r²SCAN on r²SCAN+rVV10 geometries predicts that a surface Ru atom (bonded to O and 9 Ru, and to S of the adsorbate; 1.1 Å below the adsorbate-free surface's top heavy atom; one of 2 alike) beside intact adsorbed SO2 on Ru(0001) surface with a 1/4 ML p(2×2) oxygen adlayer in hcp hollow sites (adsorbed at a surface density of 0.99 × 10¹⁴ per cm²) has a Q$_{Bader}$ of Ru (ground state) of 0.26 e and a net Bader charge of the core-ionized ruthenium atom, core-hole charge included of -0.06 e. r²SCAN on r²SCAN+rVV10 geometries predicts that a Ru atom (in C5H5Ru; bonded to 5 C, and to O and 2 Pt of the surface) of the adsorbed product of the step RuCp2 → Ru(C5H5)* + C5H5* on Pt(111) with a quarter monolayer of O adsorbed at fcc hollows in a (2×2) pattern (adsorbed at a surface density of 0.94 × 10¹⁴ per cm²) (remark: the program warned about the relaxation's electronic state; the product may have lower forms) has a Q$_{Bader}$ of Ru (ground state) of 0.86 e, a net Bader charge of the core-ionized ruthenium atom, core-hole charge included of 0.52 e and a gain in QTAIM electron population of the adsorbate due to the core hole (exaggerates the charge transfer) of 1.15.